Calculated properties

compound & space group & method & remark & E_f [eV/atom] \\
\hline
monoclinic AlGa3Se2S2 & #6 & SCAN+rVV10 & - & -0.75 \\
orthorhombic W2TaSi6 & #69 & r²SCAN+SOC & - & -0.31 \\
GaAl3N3Sb & P3m1 & rVV10 & - & -0.96 \\
Ca2MnO3 & Immm & r²SCAN & - & -2.76 \\
tetragonal LaY2Au2Zn & #107 & r²SCAN & - & -0.71 \\
trigonal V3ReW2P6 & #162 & SevenNet-l3i5 (machine-learned potential) & - & -0.55 \\
tetragonal Zr2Ir & #140 & r²SCAN & - & -0.74 \\
hexagonal LaAg2Al3 & #191 & LDA & - & -0.43 \\
Pb4GeS3Se2 & I4mm & PBEsol+SOC & doubtful: it includes the strain energy of another functional's geometry & -0.41 \\
monoclinic Sr2AuBiO6 & #12 & r²SCAN & - & -1.74 \\
In3AsS3 & Cm & HSE06 & - & -0.55 \\
tetragonal La3Ag & #123 & PET-OMat-S (machine-learned potential) & - & -0.13 \\
tetragonal Hf4RhIn & #123 & PET-OMAD-S (machine-learned potential) & - & -0.41 \\
tetragonal HfPt2Cu & #139 & HSE06 & - & -1.00 \\
orthorhombic TiAg4Al & #65 & r²SCAN & - & -0.02 \\
orthorhombic Ge3SnS2Se2 & #65 & HSE06 & - & -0.16 \\